DFT results

We ran PBEsol on a (101) surface slab of Ta4GeSi (t ≈ 8 Å, outermost Ge atoms replaced with Pb) and found that its mean distance to the nearest neighbour is 2.590 Å, its height between the outermost atoms is 7.654 Å and its distance from a replaced site to the nearest atom of the rest of the film is 2.905 Å.
We ran PBEsol on a (010) surface slab of Bi2InSbTe6 (roughly 10 angstroms thick, using the ordered phase's crystallographic axes, outermost antimony atoms replaced by scandium) and found that its mean distance to the nearest neighbour is 2.981 Å, its height between the outermost atoms is 6.362 Å and its distance from a replaced site to the nearest atom of the rest of the film is 2.806 Å.
When the (010) face of Zr6N5O in No. 12 (thickness t = 14.5 Å) is calculated with r2SCAN, the mean distance to the nearest neighbour is 2.218 Å, the distance between the film's outermost nuclei is 13.11 Å and the shortest distance between two atoms is 2.121 Å.
We ran r2SCAN on the (11-20) face of ZrTiAs2 in No. 186 (thickness t = 5.5 Å) and found that its mean distance to the nearest neighbour is 2.496 Å, its distance between the film's outermost nuclei is 4.087 Å and its shortest distance between two atoms is 2.431 Å.
When the (101) face of TaNb2Mo3 in No. 123 (thickness t = 6.1 Å) is calculated with r2SCAN, the mean distance to the nearest neighbour is 2.623 Å, the distance between the film's outermost nuclei is 4.726 Å and the shortest distance between two atoms is 2.584 Å.
We ran HSE06+D3 on a freestanding sheet of Y2CBr2 in No. 166 (layer count 1) and found that its mean distance to the nearest neighbour is 2.676 Å, its height between the outermost atoms is 6.487 Å and its lattice constant a is 3.742 Å.
When the (110) face of ScZr2Co in No. 62 (thickness t = 7.6 Å) is calculated with r2SCAN, the mean distance to the nearest neighbour is 2.464 Å, the distance between the film's outermost nuclei is 5.910 Å and the shortest distance between two atoms is 2.387 Å.
When the (010) face of Cd2SeTe in No. 8 (thickness t = 4.5 Å) is calculated with HSE06, the mean distance to the nearest neighbour is 2.628 Å, the distance between the film's outermost nuclei is 3.249 Å and the shortest distance between two atoms is 2.577 Å.
When the (10-10) face of Zr3RhNi2Ga3 in No. 189 (thickness t = 12.0 Å) is calculated with r2SCAN, the mean distance to the nearest neighbour is 2.560 Å, the distance between the film's outermost nuclei is 10.51 Å and the shortest distance between two atoms is 2.497 Å.
We ran r2SCAN on the (110) face of HfSiO4 in No. 141 (thickness t = 4.6 Å) and found that its mean distance to the nearest neighbour is 1.721 Å, its distance between the film's outermost nuclei is 4.210 Å and its shortest distance between two atoms is 1.635 Å.
When the (10-11) face of Rh2AgSn4 in No. 166 (thickness t = 7.3 Å) is calculated with r2SCAN, the mean distance to the nearest neighbour is 2.664 Å, the distance between the film's outermost nuclei is 5.655 Å and the shortest distance between two atoms is 2.605 Å.
We ran HSE06 on the (001) face of Ba2GeO4 in No. 139 (thickness t = 12.9 Å) and found that its mean distance to the nearest neighbour is 2.140 Å, its distance between the film's outermost nuclei is 10.23 Å and its shortest distance between two atoms is 1.843 Å.